Simulation summary

Task: estimate the mBJ result for ordered Cd0.3Hg0.5Zn0.2Te (No. 1).
Answer: calculated bandgap energy 0.9 eV